With r2SCAN meta-GGA, we obtain for an O atom (bonded to 1 In, 1 Ga and 1 Zn at 1.83 to 2.06 Å) in amorphous InGaZnO4 of low density (4.75 g/cm³) (defect-free, quenched sample 1) (remark: such values missed their lab check; a learned potential made the glass) a nuclear quadrupole coupling constant C_Q of ¹⁷O of 5.02 MHz and an asymmetry parameter of the nuclear quadrupole interaction of 0.06.